DFT results

compound, space group, functional, magnetic moment [Bohr magnetons per atom]
LuCoNi, Imma, r2SCAN, 0.39